First-principles data

| Crystal | Space group | System | Functional | Remark | Result |
|---|---|---|---|---|---|
| amorphous InGaZnO4 of low density (5.53 g/cm³) | - | O atom (bonded to 2 In, 1 Ga and 1 Zn at 1.85 to 2.30 Å), defect-free, quenched sample 8 | r2SCAN | such values missed their lab check; a learned potential made the glass | ¹⁷O quadrupole coupling constant (C_Q) 3.59 MHz; η (EFG) 0.55 |
| amorphous Ta2O5 with 4.7 OH/nm² | - | H2 adsorbed on a full inhibitor layer of bis(dimethylamino)dimethylsilane (bound by SiMe2(NMe2)2 + H* → SiC4H12N* + C2H7N; 3.1 per nm²), 1.27 nm² surface unit cell, gas-phase pressure of 10 Pa | transition-state theory on r2SCAN+rVV10 | this method missed its lab check on layers' densities and losses; one patch of a glass that a learned potential made; the slab has a lower form | log10 of the equilibrium fractional coverage by the intact molecule at 250 °C, ignoring reactions -6.7 |
| gaseous bis(pentamethylcyclopentadienyl)strontium (Sr(C5Me5)2) | - | C atom (bonded to 3 H and C; one of 10 alike), molecule in isolation | PBEsol ΔSCF on r2SCAN+rVV10 geometries | its lab check passed, but lacked some of these elements | C 1s XPS binding energy on the vacuum scale with single-line experimental calibration 290.17 eV; C 1s XPS peak shift in binding energy, referenced to C with 4 bonded H neighbours in CH4 vapour -0.67 eV |
| (2×2)-O/Ru(0001) (0.25 ML, hcp hollow) | - | Br atom (bonded to Hf, and to 3 Ru of the surface; one of 2 alike) of intact adsorbed HfBr4, coverage 0.99 × 10¹⁴ cm⁻² | r2SCAN ΔSCF on r2SCAN+rVV10 geometries | its lab check passed, but had no case like this; partly dissociated, with a bond stretched by over 18%; a bond of the surface opens | Br 3d5/2 binding energy (referenced to the Fermi level, calibrated to one measured line) 69.36 eV |
| gas-phase ligand exchange Pt(CH3)2(cod) + AlCl3 → Pt(CH3)(cod)Cl + Al(CH3)Cl2 | - | cod: 1,5-cyclooctadiene | transition-state theory with Eckart tunneling on ωB97M-V//ωB97X-D3(BJ) | not checked against measurements; part of the path wasn't followed, so the barrier may be higher; overstated, as the saddle lies below the reactants | log₁₀ reaction probability per collision (100 °C, high-pressure limit) -1.0; log₁₀ reaction probability per collision (200 °C, high-pressure limit) -0.7; log₁₀ reaction probability per collision (300 °C, high-pressure limit) -0.9; log₁₀ reaction probability per collision (400 °C, high-pressure limit) -1.5 |
| wurtzite AlN with 25% In on the cation sublattice, the In atoms filling neighboring basal planes in turn | - | supercell of Al36In12N48, σ_ij = 0 for all components | LDA | - | open-circuit longitudinal sound velocity along the c axis 9.14 km/s |
| cyclo[C(CH3)(SiI3)CHCHCHCH]/PtSi(011), Si-terminated (axes b < a < c) | - | - | r2SCAN+rVV10//rev-vdW-DF2 | the same calculation in rev-vdW-DF2 missed its lab check on binding energies | adsorption Gibbs free energy ΔG_ads(T, p) at T = 200 °C and p = 10 Pa, harmonic approximation -0.68 eV; adsorption Gibbs free energy ΔG_ads(T, p) at T = 300 °C and p = 10 Pa, harmonic approximation -0.35 eV; adsorption Gibbs free energy ΔG_ads(T, p) at T = 400 °C and p = 10 Pa, harmonic approximation -0.02 eV |
| amorphous Si3N4 surface with 4.3 NH2 nm⁻² and 4.3 NH nm⁻² | - | reaction N-H* + SiHCl3 → N-SiCl3* + H2, supercell area of 1.16 nm² | optB88-vdW//r2SCAN+rVV10 | not checked against measurements; its edge-sharing tetrahedra may be unusually reactive; one patch of a glass that a learned potential made; other bonds change too; the slab has a lower form | reaction energy from the separated reactants to the adsorbed products -1.23 eV; ΔE_rxn (separated reactants → separated products) -1.11 eV; E_des of the gaseous product 0.12 eV |
| yttrium-doped wurtzite Al0.75Sc0.25N (4.17% of cation sites) | - | stress-free, Al34Sc12Y2N48 SQS supercell, one configuration | r2SCAN | - | open-circuit longitudinal sound velocity along the c axis 9.07 km/s |
| Σ59 (7-13)[11-2] symmetric tilt grain boundary in CsCl-type RuAl | - | - | r2SCAN | not checked against measurements; may depend on the cell's size | work of separation 3.61 J m-2 |
| densified a-SiO2 | - | one Xe atom, site of lowest insertion energy in one supercell, nearest atom of the unperturbed glass 2.68 Å from its center, tightest contact Xe–O 3.12 Å | r2SCAN+rVV10 | not checked against measurements; the glass is a bond-switching model | solution energy E_sol (gas-phase reference, negative = bound) 0.15 eV; ZPE term in the dissolution energy 0.01 eV |
| Mo(C2H5)F adsorbed on the Mo(110) surface | - | - | rev-vdW-DF2 | - | shortest molybdenum-molybdenum bond from adsorbate to surface 2.45 Å; minimum adsorbate–surface C–Mo distance 2.41 Å; minimum adsorbate–surface H–Mo distance 2.07 Å; minimum adsorbate–surface F–Mo distance 2.21 Å; intramolecular Mo–C bond length of the adsorbed species 2.16 Å; d_max(C-H) within the adsorbate 1.15 Å |
| amorphous In-Ga-Zn oxide (In:Ga:Zn = 2:1:2) | - | O atom (bonded to 2 Ga and 1 Zn at 1.86 to 1.97 Å), defect-free, quenched sample 1 | LAK on r2SCAN geometries | such values missed their lab check; a learned potential made the glass | ¹⁷O quadrupole coupling constant (C_Q) -2.43 MHz |
| near-interface V_N in a pseudomorphic Al0.5Ga0.5N/GaN(0001) heterostructure | - | d = 6.2 Å from interface 2 into GaN, (000-1) N-face of GaN abutting Al0.5Ga0.5N, NN: 4 Ga | TASK | one site in one model; shallow levels aren't counted | stable defect charge at E_F − E_V = 0, with E_V that of GaN 1 e; stable defect charge state at E_F = E_C of GaN -1 e |
| amorphous In-Ga-O with In:Ga = 1:2 | - | In atom (bonded to 5 O; 3.35 Å from the defect) at an O vacancy holding one H (charge +1; as H on metal; the missing O was bonded to 4 In; nearest metals In at 2.1 Å, In at 2.2 Å, In at 2.3 Å, Ga at 3.3 Å and In at 3.6 Å) | r2SCAN | not checked against measurements; a learned potential made the glass; without the cell's charged background, about 0.2 eV higher per unit of positive charge; with the core hole its sign may differ | initial-state In 1s core-level shift (CLS) from the mean In binding energy in the defect-free film -0.04 eV; ΔE_B(In 1s, initial state) with respect to the same site in the defect-free cell -0.03 eV |
| first intermediate in the cleavage of the Ge–O bond of the GeO2 cluster model Ge(OH)3-OGe(OH)3 by H2PO4⁻ in water | - | 3 further explicit waters, etchant at 1 mol/L, associative path; at this point: adduct | B3LYP-D4/C-PCM | - | length of the Ge–O bond to the leaving group 1.804 Å |
| gallium mononitride | P63mc, #186 | (11-20) cleavage, wurtzite phase, interplanar distance 1.59 Å at the cut, each surface terminated by Ga and N | PBEsol on rescaled r2SCAN geometries | not checked against measurements | ideal work of separation to form two surfaces relaxed with (1×1) periodicity 3.73 J m-2; unrelaxed work of separation (both surfaces combined) 4.62 J m-2; critical stress σ_c for rigid cleavage, estimated at the r²SCAN peak-stress opening 37.0 GPa |
| Pd_3/m-HfO2(-111) (clean surface) | - | prior to any reaction with the substrate | PBEsol | the same calculation in r2SCAN+rVV10 missed its lab check | energy of the heaped or upright form less the flat-lying form 0.14 eV |
| a-InGaZnO (In:Ga:Zn = 3:1:1) | - | O atom (bonded to 4 In; 2.66 Å from the defect) at an O vacancy holding one H (charge -1; as H on metal; the missing O was bonded to 3 In; nearest metals In at 1.8 Å, In at 1.9 Å, In at 2.1 Å, Ga at 3.5 Å and In at 3.7 Å) | r2SCAN | not checked against measurements; a learned potential made the glass; it may ionize in a larger cell; metals trap two of the electrons, and in HSE06 such forms are almost never as stable as charge +1; without the cell's charged background, about 0.2 eV higher per unit of positive charge; with the core hole its sign may differ | initial-state O 1s core-level shift (CLS) from the mean O binding energy in the defect-free film 0.02 eV; ΔE_B(O 1s, initial state) with respect to the same site in the defect-free cell 0.05 eV |
| gas-phase reaction Fe(acac)3 + HF → FeF(acac)2 + Hacac | - | acac: acetylacetonato | r2SCAN-D4//ωB97M-V | not checked against measurements; a ground state's spin is unsure; the barrier from the reactants' complex may be much higher | H_TS − ΣH(separated reactants) at 298 K, one step 19.3 kJ mol⁻¹ |
| an O vacancy with added 2 H near the interface of amorphous Al2O3 on amorphous SiO2 | - | 2.1 Å into the amorphous Al2O3 from interface 1 | r2SCAN | one site in one model; an unsure charge correction; a lower structure may be missing; not checked against measurements | binding energy (positive if bound) relative to 2 separate atoms of interstitial H 2.1 Å into the amorphous Al2O3, Fermi level at mid-gap of amorphous Al2O3 1.33 eV |
| Al(CH3CH(CH2)CH3)2(CH3CH(CH3)O) adsorbed on Al-terminated γ-TiAl(110) | - | - | detailed balance with unit sticking on rev-vdW-DF2 | this method missed its lab check on binding energies; some starts fell apart, so it may be short-lived | lg(k_des/s⁻¹) at T = 200 °C -1.5; lg(k_des/s⁻¹) at T = 300 °C 2.2; lg(k_des/s⁻¹) at T = 400 °C 4.8 |
| clean Cu(111) surface | - | C atom (bonded to H and 2 O) of intact adsorbed HCOOH, coverage 1.14 × 10¹⁴ cm⁻² | r2SCAN ΔSCF on r2SCAN+rVV10 geometries | - | C 1s binding energy (referenced to the Fermi level, calibrated to one measured line) 287.68 eV |
| Si(100)-(2×1), with one Cl on each dimer atom | - | etch step (*Si)2SiCl2 + Cl(g) → (*Si)SiCl3 + *Si• (Cl• breaking the Si-Si back bond; once the site has reacted with 1 Cl2), 1.18 nm² cell | RPBE//r2SCAN+rVV10 | r2SCAN+rVV10 missed its lab check on barriers; includes the strain of a crowded layer; semilocal DFT tends to lower or remove radicals' barriers; the path was followed in a higher electronic state; the saddle may be that of another motion | intrinsic activation energy (relative to the adsorbed reactant) 0.45 eV; reverse activation energy 2.04 eV |